DFT results

Formula & Space group & System & Theory & Result & experiment \\
\hline
CdSe & P3_221 & - & r2SCAN & density 6.28 g/cm³; energy above competing phases 90 meV/atom; cohesive energy 2.47 eV/atom & CdSe (P63mc): cohesive energy = 484 kJ/mol (heats of formation); CdSe (cadmoselite, wurtzite type, P63mc): density = 5.66 g/cm³ (X-ray density) \\
CdGa4Sb4S & R3m & - & r²SCAN+rVV10, from the elastic constants & longitudinal sound speed of a polycrystal 4.24 km/s; shear sound speed of a polycrystal 2.39 km/s; Debye temperature from the elastic constants 259 K & - \\
Cr2Hf2C3 (31-1) & C2/m & - & r2SCAN & surface energy 1.92 J/m2 & - \\
Sr5P8 & C2/m & - & r²SCAN+rVV10 & volume 25.6 Å³/atom & - \\
Sn2Mg2AsP3 & C2 & - & r2SCAN & static dielectric constant 11.0 & - \\
KNa2GaO3 & Pnma & - & r²SCANh & electronic permittivity 2.71; lowest optical vibration at Γ 48 cm⁻¹; highest vibration at Γ, with the longitudinal shift 778 cm⁻¹ & - \\
SnTlP & P6_3mc & - & r²SCAN+rVV10 & magnetic moment 0.00 μB/atom & - \\
MnSn(BO3)2 & R-3 & - & r²SCAN+U & density 4.77 g/cm³; energy above competing phases -22 meV/atom & density = 4.81 g/cm³ (tusionite) \\
Bi2NiO6 & P42/mnm & - & r²SCAN+U & free path beyond which half of the heat is carried at 300 K by the Boltzmann equation in r2SCAN+U 52.6 nm; share of the heat-carrying phonons' scattering that is by four-phonon collisions at 300 K by the Boltzmann equation in r2SCAN+U 7.2 %; share of the lattice thermal conductivity in r2SCAN+U at 300 K that is left in grains of 50 nm 49.8 % & - \\
W3Nb5 (0001) & R-3m & - & r2SCAN & surface energy 2.71 J/m2 & - \\
Pa3Si & Pm-3m & - & r2SCAN & magnetic moment 0.00 μB/atom & - \\
B4C & Cm & temperature: 300 & Boltzmann equation in the hybrid HSE06 & mean lattice thermal conductivity at 300 K by the Boltzmann equation in HSE06 175.52 W/(m K); lattice thermal conductivity in its worst direction at 300 K by the Boltzmann equation in HSE06 162.89 W/(m K); ratio of the best direction's lattice thermal conductivity to the worst's at 300 K by the Boltzmann equation in HSE06 1.17; mean width of the phonons, as a share of their frequency, at 300 K by the Boltzmann equation in HSE06 0.17 %; share of the lattice thermal conductivity that is tunnelling between modes at 300 K by the Boltzmann equation in HSE06 0.19 % & B4C (B4C type, R-3m): thermal conductivity = 27 W/(m K) \\